First-principles data

| crystal | space group | case | observed | theory | remark | result |
|---|---|---|---|---|---|---|
| MgZn2O3 | Cmc21 | +1.6% uniaxial strain along [010] | - | GGA-PBE | - | lattice parameter a 3.277 angstrom; b 17.31 angstrom; lattice parameter c 5.240 angstrom; theoretical density 4.538 g/cc; avg. NN distance r_NN 1.998 angstrom; shortest Mg nearest-neighbour distance 1.989 angstrom |
| WC-type NbN | - | -0.5% isotropic strain within the (0001) plane | - | GGA-PBE | - | lowest zone-center optical phonon frequency (negative if imaginary) 511.6 cm^-1 |
| EuNd₂Mn₁₁B₄ | P6/mmm | - | - | PBE+U | - | lattice parameter a 5.320 angstrom; lattice parameter c 10.02 angstrom |
| HfZrVSe6 | - | sheet, +0.5% biaxial strain in its plane | - | PW91 | - | calculated E_gap 0.00 eV |
| La₂FeTl₁₀ | I4/mmm | - | - | GGA-PBE | - | formation energy 0.05 eV per atom |
| Sr₂InSbS₆ | Pmm2 | - | - | GGA-PBEsol | - | volume per atom 25.9 Å³ per atom |
| InY₂AlN₄ | P3m1 | +1% isotropic strain within the (0001) plane | - | DFT-LDA | - | calculated minimum direct band gap 1.233 eV |
| Li₂TbFe₉ | R3̄m | - | - | GGA-PBE | - | volume per atom 13.6 Å³ per atom |
| SnO₂ | I4₁/amd | same cell size and shape as TiO₂ | unstrained SnO2 (rutile, P42/mnm): highest zone-centre phonon = 782 cm⁻¹ (single crystal, B2g, Raman active) | GGA-PBE | without LO-TO splitting | highest optical phonon frequency at Γ 958 cm^-1 |
| TiVO₄ | Pmn2₁ | +1.5% isotropic strain within the (001) plane | - | PBE+U | - | magnetic moment per atom 0.17 μB/atom |
| R8 Si | R-3 | - | bulk modulus = 108 GPa (Si-XII (r8), pressure derivative fixed at 5, compression) | DFT-LDA | - | K_0 89 GPa |
| ZrTa₃AlC₅ | R3m | -2.25% strain applied along the [0001] axis | - | DFT-LDA | - | lattice parameter a 3.153 angstrom; lattice parameter c 37.46 angstrom; theoretical density 11.14 g/cc; avg. NN distance r_NN 2.196 angstrom; shortest Ta nearest-neighbour distance 2.185 angstrom; longest Ta bond length in the first coordination shell 2.209 angstrom |